First-principles data

Crystal & Symmetry & Theory & Result \\
\hline
trigonal cesium protactinium vanadium oxide CsPaV$_{2}$O$_{8}$ & P$\bar{3}$m1, No. 164 & r²SCAN + spin-orbit coupling & hole-band spin splitting 0.00 meV; valence-band spin-splitting constant 0.00 eV Å; spin-orbit-induced spin splitting in the conduction band 0.00 meV; coefficient α of the linear-in-k spin splitting in the conduction band 0.00 eV Å \\
CsRbGeOSeS & C2/m & r²SCAN + spin-orbit coupling & hole-band spin splitting 0.00 meV; valence-band spin-splitting constant 0.00 eV Å; spin-orbit-induced spin splitting in the conduction band 0.00 meV; coefficient α of the linear-in-k spin splitting in the conduction band 0.00 eV Å \\
orthorhombic Ca$_{3}$GeSe$_{4}$ & Pmm2, No. 25 & r²SCAN + spin-orbit coupling & hole-band spin splitting 73 meV; valence-band spin-splitting constant 0.73 eV Å; spin-orbit-induced spin splitting in the conduction band 72 meV; coefficient α of the linear-in-k spin splitting in the conduction band 0.75 eV Å \\
monoclinic rubidium palladium oxide Rb$_{6}$Pd$_{2}$O$_{5}$ & Cm, No. 8 & r²SCAN + spin-orbit coupling & hole-band spin splitting 13 meV; valence-band spin-splitting constant 0.07 eV Å; spin-orbit-induced spin splitting in the conduction band 79 meV \\